Calculated properties

According to r²SCAN, interstitial O next to a vacancy of Si in RuSi [Pm-3m] (remark: not checked against measurements) has a relative formation energy of O (most stable site = 0) under extreme Ru-rich conditions, at which a native defect forms at no energy cost of 0.82 eV, a relative formation energy of O (most stable site = 0) under extreme Si-rich conditions, at which a native defect forms at no energy cost of 2.29 eV and a defect formation energy relative to the lowest-energy O site, with chemical potentials halfway between their extremes of 1.56 eV.
According to GGA-PBEsol, a vacancy–O defect pair (V_Ti–O_i) in Al2Ti [Cmmm, orthorhombic] (cell chosen so that a < b) (remark: not checked against measurements) has a relative formation energy of O (most stable site = 0) under extreme Al-rich conditions, at which a native defect forms at no energy cost of 0.15 eV, a relative formation energy of O (most stable site = 0) under extreme Ti-rich conditions, at which a native defect forms at no energy cost of 1.61 eV and a defect formation energy relative to the lowest-energy O site, with chemical potentials halfway between their extremes of 0.88 eV.
According to GGA-PBEsol, a vacancy–O defect pair (V_Al–O_i) in Os2Al3 [I4/mmm, tetragonal] (Al(2a) vacancy) (remark: not checked against measurements; a lower pair with a displaced host atom isn't counted; only metastable, as the same atoms are lower as a pair) has a relative formation energy of O (most stable site = 0) under extreme Os-rich conditions, at which a native defect forms at no energy cost of 2.57 eV, a relative formation energy of O (most stable site = 0) under extreme Al-rich conditions, at which a native defect forms at no energy cost of 5.32 eV and a defect formation energy relative to the lowest-energy O site, with chemical potentials halfway between their extremes of 3.94 eV.
According to r²SCAN, interstitial O next to a vacancy of Ta in Ta [Im-3m] (remark: not checked against measurements) has a defect formation energy relative to the lowest-energy O site of 2.21 eV.